Simulation summary

With r2SCAN meta-GGA, we obtain for In2Al2S5O [C2] a ΔEf of -1.1 eV atom⁻¹.
With DFT (PBEsol), we obtain for InGaAlSb3 [Pm, #6] a ΔEf of -0.1 eV atom⁻¹.
Calculations on K5Cl3Br2 [C2/m, #12] with r2SCAN meta-GGA yield a ΔEf of -2.2 eV atom⁻¹.
Calculations on Sn2SSe3 [Pc] with DFT-LDA (remark: doubtful: it includes the strain energy of another functional's geometry) yield a ΔEf of -0.4 eV atom⁻¹.